a free-standing (001) film of 6 cation layers cut from polar orthorhombic (Pca21) Hf0.5Zr0.5O2, polar axis c, Hf and Zr in alternate planes, 1×2 cell, with 2 × (OH⁻ added on the positive face and H⁺ added on the negative face), doped with 1 Ge for Hf per 53 Å² cell, dopants in the outermost cation layer at the polarization's positive face by r²SCAN on r²SCAN+rVV10 geometries (remark: not checked against measurements) => solution energy (taking up rutile GeO2 and giving off monoclinic HfO2) -0.410 eV per Ge